Relaxed structures from a DFT study of the gas-phase silylation RuCl4 + SiH2Cl2 → Ru(SiHCl2)Cl3 + HCl

They can include metastable forms and fragments. Learned potentials proposed many of the starting structures.

A free molecule (5 Cl, 1 H, 1 Ru and 1 Si atoms, triplet), relaxed in ωB97X-D3(BJ):
8
pbc="F F F"
Ru 0.82 1.107 -0.038
Cl 2.296 0.133 -1.329
Cl -0.648 1.9 -1.462
Cl 0.006 1.854 1.864
Cl 0.552 -1.908 1.551
Si -0.497 -0.794 0.207
H -1.83 -0.474 0.733
Cl -0.699 -1.818 -1.526

A free molecule (5 Cl, 1 H, 1 Ru and 1 Si atoms, singlet), relaxed in ωB97X-D3(BJ):
8
pbc="F F F"
Ru 0.518 1.193 -0.163
Cl 2.368 0.4 -0.933
Cl -1.003 1.896 -1.52
Cl 0.36 1.761 1.911
Cl 0.649 -1.928 1.454
Si -0.47 -0.823 0.158
H -1.829 -0.686 0.713
Cl -0.593 -1.812 -1.62
